r2SCAN+rVV10 run on Si-CH3-terminated amorphous SiO2 (4.1 groups per nm²), reaction Ru(tmm)(CO)3 → RuC7H6O3(CH3)* (in which the surface's Si-C bond parts, with what it took from the surface in brackets; Ru(tmm)(CO)3 = tricarbonyl(trimethylenemethane)ruthenium), 1.45 nm² cell (remark: one patch of a glass that a learned potential made; the saddle may be that of another motion; the slab may have a lower form) finished: Bader charge on the reacting Si atom in the transition state = 3.04 e, Bader charge on the reacting O atom in the transition state = -1.22 e
r2SCAN+rVV10 run on amorphous Si3N4 with 4.3 NH2 and 4.3 NH per nm², reaction [C2F3O2]* + MoCl5 → Cl* + [C2F3O2]MoCl4 at a full inhibitor layer of CF3COOH (bound by CF3COOH + NH2* → C2O2F3* + NH3; 3.4 per nm²), 1.16 nm² cell (remark: one patch of a glass that a learned potential made; the slab has a lower form) finished: Bader charge on the reacting Si atom in the transition state = 3.06 e, Bader charge on the reacting O atom in the transition state = -1.28 e, Bader charge on the reacting Mo atom in the transition state = 2.13 e, Bader charge on the reacting Cl atom in the transition state = -0.53 e